Simulation summary

cubic PtSTe in F-43m by mBEEF -> V/N 25.0 Å³ per atom
Nd2MnReSn2 in P-4m2, at 4.5 GPa by PBEsol (remark: doubtful) -> V/N 22.1 Å³ per atom